DFT-LDA gives Ti5Sn3 (space group P63/mcm) a DOS within ~0.4 eV of EF of 0.967 states/eV per atom.
GGA-PBEsol predicts that La5CoSn (space group P4/mmm) ((001) plane strained biaxially by -2.4%) has a DOS within ~0.2 eV of EF of 1.183 states/eV per atom, an E_strain of 8.508 meV per atom and a mean biaxial stress (tension positive) of -1.976 GPa.
HSE predicts that Mn2CrGeS6 (space group R3) has a calculated energy gap of 0.00 eV.
HSE06+D3(BJ) gives 2H-vanadium ditelluride a formation energy per atom of -0.43 eV/atom.